[r2SCAN meta-GGA] O vacancy with added H near the amorphous HfO2/amorphous Al2O3 interface, 0.9 angstroms inside the HfO2 (amorphous) from interface 1 (remark: one site in one model; the defect moves or rebonds away from this site; a lower structure may be missing; the passivant doesn't stay bonded at the defect; includes a wider rearrangement of the stack; not checked against measurements): energy released on binding a free H atom, with the defect in charge state +2 both before and after = 0.40 eV, energy released on binding a free H atom, with the Fermi level at the valence-band maximum of amorphous HfO2 = 4.58 eV, binding energy of H relative to a free H atom (positive if bound), Fermi level at midgap of amorphous HfO2 = 2.36 eV
[HISS] N on O's site with added H near the interface of amorphous Al2O3 on ZnO(11-20), depth in ZnO = 2.3 Å, relative to interface 1 (remark: one site in one model; not checked against measurements): energy released on binding a free H atom, with the defect in charge state +2 both before and after = 3.54 eV, energy released on binding a free H atom, with the defect in charge state 0 both before and after = 4.21 eV, binding energy with respect to free atomic hydrogen for a mid-gap Fermi level in ZnO (positive means favourable) = 3.95 eV, binding energy relative to an isolated H atom with the Fermi level at the conduction band minimum of ZnO (positive = bound) = 2.92 eV
[r2SCAN meta-GGA] O-site N complexed with added H near the boundary between amorphous Al2O3 and the (001) face of bixbyite In2O3, 2.5 Å from interface 1, on the bixbyite In2O3 side (remark: one site in one model; includes a wider rearrangement of the stack; an unsure charge correction; the passivant doesn't stay bonded at the defect; a lower electronic state wasn't relaxed; its depth differs with its charge; not checked against measurements): binding energy relative to an isolated H atom (positive when bound) with the Fermi level at the valence band maximum of bixbyite In2O3 = 4.91 eV
[r2SCAN+rVV10] an O vacancy with added H near the interface of amorphous HfO2 on monolayer WS2, 1.1 Å into the amorphous HfO2 from interface 1 (remark: one site in one model; the defect moves or rebonds away from this site; a lower structure may be missing; the passivant doesn't stay bonded at the defect; includes a wider rearrangement of the stack; not checked against measurements): binding energy (positive if bound) relative to a free H atom, Fermi level at the VBM of monolayer WS2 = 3.88 eV, binding energy (positive if bound) relative to a free H atom, Fermi level at mid-gap of monolayer WS2 = 3.03 eV
[HSE06 hybrid DFT] C substituting for O, with H added, near the a-Al2O3/a-InGaZnO4 interface, 1.2 angstroms inside the InGaZnO4 (amorphous) from interface 1 (remark: one site in one model; includes a wider rearrangement of the stack; the passivant doesn't stay bonded at the defect; not checked against measurements): energy released on binding a free H atom, with the defect in charge state +2 both before and after = 2.73 eV, energy released on binding a free H atom, with the defect in charge state +1 both before and after = 2.85 eV
[HISS] P_Si + H near the SiO2/Si(001) interface (model 3), 7.7 Å from interface 1 on the Si side (remark: one site in one model; not checked against measurements): energy released on binding a free H atom, with the defect in charge state +1 both before and after = 0.60 eV
[HISS] an N dangling bond (backed by two Si) with added H near the interface of Si3N4 on the polar faces of GaN, 3.4 Å into the amorphous Si3N4 from interface 2, the N face, (000-1), of GaN against Si3N4 (remark: one site in one model; a lower structure may be missing; not checked against measurements): binding energy with respect to free atomic hydrogen for a mid-gap Fermi level in GaN (positive means favourable) = 4.51 eV, binding energy relative to an isolated H atom with the Fermi level at the conduction band minimum of GaN (positive = bound) = 2.55 eV
[r2SCAN meta-GGA] O on N's site with added H near the interface of Al2O3 on GaN(0001), distance from interface 1 4.1 Å, within GaN, (0001) Ga-face in contact with Al2O3 (remark: one site in one model; the passivant doesn't stay bonded at the defect; not checked against measurements): binding energy relative to an isolated H atom with the Fermi level at the conduction band minimum of GaN (positive = bound) = 1.47 eV
[r2SCAN meta-GGA] N on O's site with added H near the interface of amorphous Al2O3 on amorphous InGa3Zn2O8, 6.3 Å into the amorphous InGa3Zn2O8 from interface 1 (remark: one site in one model; includes a wider rearrangement of the stack; its depth differs with its charge; not checked against measurements): energy released on binding a free H atom, with the defect in charge state +2 both before and after = 3.75 eV
[r2SCAN meta-GGA] P_Ge–H complex near the Ge(001)/GeO2 interface, 3.6 Å from interface 1 on the Ge side (remark: one site in one model; not checked against measurements): energy released on binding a free H atom, with the defect in charge state +1 both before and after = 1.26 eV, energy released on binding a free H atom, with the defect in charge state 0 both before and after = 1.95 eV, binding energy relative to an isolated H atom with the Fermi level at the Ge valence band maximum (positive = bound) = 1.60 eV, energy required to remove H as a free atom with EF at the center of the Ge bandgap = 1.73 eV, dissociation energy to release a free H atom with the Fermi level at the CBM of Ge (positive if bound) = 1.86 eV